* Ta₂Se [P4/nmm]: r²SCAN, from the Fermi surface average plasma frequency ωp 2.77 eV
* TlTe₂ [I4/mmm]: r²SCAN+rVV10, from the Fermi surface average plasma frequency ωp 6.85 eV
* CaMgPd [Pnma]: r²SCAN, from the Fermi surface average plasma frequency ωp 4.50 eV
* LaCdGa [P6₃mc]: PBEsol, from the Fermi surface average plasma frequency ωp 1.36 eV
* Na₅Sn₂ [R-3m]: r²SCAN, from the Fermi surface average plasma frequency ωp 2.87 eV
* YPaAl2C3 [P21/m]: r²SCAN, from the Fermi surface average plasma frequency ωp 0.32 eV
* Zr₂PCl₂ [R-3m]: r²SCAN+rVV10, from the Fermi surface average plasma frequency ωp 4.34 eV
* Mo₃Zn₂C [P4₁32]: r²SCAN, from the Fermi surface average plasma frequency ωp 1.20 eV
* HoCCl [C2/m]: r²SCAN+rVV10, from the Fermi surface average plasma frequency ωp 4.07 eV
* Ta4NiSi [I422]: a sum over the Fermi surface (r²SCAN on LDA's structure, without spin-orbit coupling) average plasma frequency ωp 2.05 eV, lowest Drude plasma frequency in any crystal direction 1.91 eV, plasma frequency maximized over polarization directions 2.30 eV, root-mean-square Fermi speed ⟨v_F²⟩^(1/2) 2.22 10⁵ m/s, ρλ product 29.3 10⁻¹⁶ Ω m², minimum ρλ over the transport axes 23.2 10⁻¹⁶ Ω m²
* Rb₃Cl₂ [P-3m1]: PBE, from the Fermi surface average plasma frequency ωp 1.85 eV
* Na₂RuPdAs₂ [P4/nmm]: r²SCAN, from the Fermi surface average plasma frequency ωp 3.31 eV